According to r2SCAN+rVV10, Au2Bi3 [P63/mmc] has a theoretical band gap of 0.00 eV.